First-principles data

crystal  case  method  remark  result
Au_6 cluster on the clean GaAs(110) surface  lowest-energy geometry found, no chemical reaction with the support  rev-vdW-DF2  the same calculation in r2SCAN+rVV10 missed its lab check; may include a change of the surface itself; a larger cell may hold a lower, longer shape; the flat form isn't level  energy to remove one atom from the cluster as an isolated adatom 0.99 eV
Sb_6 cluster on the clean distorted cubic TaN(100) surface  lowest-energy geometry found, no chemical reaction with the support  r²SCAN+rVV10  this method missed its lab check; a larger cell may hold a lower, longer shape; the slab's magnetism may be an artefact; a soft, vacancy-free slab, unlike the real crystal  energy to remove one atom from the cluster as an isolated adatom 0.83 eV
Ru3 adsorbed on CH₃-terminated α-cristobalite SiO₂(101) (4.9 Si-CH₃/nm²)  lowest-energy geometry found, no chemical reaction with the support  r²SCAN+rVV10  this method missed its lab check; may include a change of the surface itself; rests on an intact structure that is metastable against reacting with the surface  energy to remove one atom from the cluster as an isolated adatom 3.39 eV
4-atom magnesium cluster on the (111) surface of copper  lowest-energy geometry found, no chemical reaction with the support  RPBE  the same calculation in r2SCAN+rVV10 missed its lab check; the program warned about an electronic state  energy to remove one atom from the cluster as an isolated adatom -0.08 eV
a 6-atom Co cluster on bare β-Si3N4(0001)  lowest form found, unreacted with the surface  rev-vdW-DF2  the same calculation in r2SCAN+rVV10 missed its lab check; an atom lies within the surface; the surface is metastable, as it has a lower form  energy to remove one atom from the cluster as an isolated adatom 0.20 eV
Rh_3 cluster on monolayer MoTe₂  lowest-energy geometry found, no chemical reaction with the support  r²SCAN+rVV10  this method missed its lab check; an atom lies within the surface; rests on an intact structure that is metastable against reacting with the surface  energy to remove one atom from the cluster as an isolated adatom -0.33 eV
6-atom copper cluster on the (0001) surface of titanium  lowest-energy geometry found, no chemical reaction with the support  RPBE  the same calculation in r2SCAN+rVV10 missed its lab check; a larger cell may hold a lower, longer shape; the slab's magnetism may be an artefact  energy to remove one atom from the cluster as an isolated adatom 0.28 eV
4-atom Al cluster on hydroxylated α-Al₂O₃(0001), with 15.3 bridging OH per nm²  lowest-energy geometry found, no chemical reaction with the support  rev-vdW-DF2  the same calculation in r2SCAN+rVV10 missed its lab check; may include a change of the surface itself; rests on an intact structure that is metastable against reacting with the surface; a cluster changed between flat and heaped in this method; the flat form isn't level  energy to remove one atom from the cluster as an isolated adatom 1.14 eV
a 6-atom Co cluster on Si(111), with one CH3 on each top Si atom  lowest form found, unreacted with the surface  r²SCAN+rVV10  this method missed its lab check; an atom lies within the surface; may include a change of the surface itself; includes the cost of raising sunken adatoms to the surface; a larger cell may hold a lower, longer shape; rests on an intact structure that is metastable against reacting with the surface  energy to remove one atom from the cluster as an isolated adatom -2.04 eV
supported Ta_5 cluster on 1L HfS₂ (1T polytype)  lowest-energy geometry found, no chemical reaction with the support  rev-vdW-DF2  the same calculation in r2SCAN+rVV10 missed its lab check; rests on an intact structure that is metastable against reacting with the surface  energy to remove one atom from the cluster as an isolated adatom 1.46 eV
a 6-atom Ag cluster on monolayer WS2  lowest form found, unreacted with the surface  rev-vdW-DF2  the same calculation in r2SCAN+rVV10 missed its lab check; the program warned about an electronic state  energy to remove one atom from the cluster as an isolated adatom 1.91 eV
a 6-atom Ta cluster on bare MgO(100)  lowest form found, unreacted with the surface  PBEsol  the same calculation in r2SCAN+rVV10 missed its lab check; the program warned about an electronic state  energy to remove one atom from the cluster as an isolated adatom 4.75 eV
Mo_4 cluster on the clean NiAl(110) surface  lowest-energy geometry found, no chemical reaction with the support  RPBE  the same calculation in r2SCAN+rVV10 missed its lab check; rests on an intact structure that is metastable against reacting with the surface  energy to remove one atom from the cluster as an isolated adatom 2.54 eV
a 5-atom W cluster on TiN(111), with a full layer of NH in the places of the next N  lowest form found, unreacted with the surface  PBEsol  the same calculation in r2SCAN+rVV10 missed its lab check; a larger cell may hold a lower, longer shape; rests on an intact structure that is metastable against reacting with the surface; an idealized termination  energy to remove one atom from the cluster as an isolated adatom -0.06 eV
a 4-atom Ru cluster on monolayer 1T-SnS2  lowest form found, unreacted with the surface  r²SCAN+rVV10  this method missed its lab check; a much lower form may have been missed; rests on an intact structure that is metastable against reacting with the surface; the flat form isn't level  energy to remove one atom from the cluster as an isolated adatom 2.85 eV; energy required to break up into separate 2- and 2-atom clusters on the surface 5.53 eV
cluster of 6 molybdenum atoms on the otherwise adsorbate-free (110) face of rutile TiO₂  lowest-energy geometry found, no chemical reaction with the support  r²SCAN+rVV10  this method missed its lab check; the program warned about an electronic state; depends on the slab's thickness  energy to remove one atom from the cluster as an isolated adatom 1.66 eV
Ru_3 cluster on the clean ZrN(100) surface  lowest-energy geometry found, no chemical reaction with the support  r²SCAN+rVV10  this method missed its lab check; the program warned about an electronic state  energy to remove one atom from the cluster as an isolated adatom 0.76 eV
a 4-atom Ru cluster on bare RuO2(110)  lowest form found, unreacted with the surface  PBEsol  the same calculation in r2SCAN+rVV10 missed its lab check; rests on an intact structure that is metastable against reacting with the surface; the slab's magnetism may be an artefact  energy to remove one atom from the cluster as an isolated adatom 1.88 eV; energy required to break up into separate 2- and 2-atom clusters on the surface 2.02 eV